Computed values

Compound  Space group  Case  Method  Remark  Near-Fermi-level density of states (DOS, window half-width ≈ 0.2 eV) [states/eV per atom]
orthorhombic Ni5ZrB2  Immm  -  DFT (r2SCAN)  -  0.411
orthorhombic Al5GaCo6  Cmmm  (010) face, 12.0 Å film  hybrid DFT (HSE06)  -  0.278
Ca2Au6Sb  -  (10-10) film, about 11 Å thick (on the ordered crystal's own axes), with Pt for the outermost Au  rMS-RPBEl  -  0.354
SrZnIn2Sn  I4mm  (100) surface, 7.1 Å film  DFT (PBEsol)  doubtful  0.467